vdW-DF-cx gives CuGaI3Br [Cm] (remark: doubtful: the cell and its end members may not have kept one structure) a ΔE_mix vs. C2/m CuGaBr4 and C2/m CuGaI4 of 8.293 meV per atom.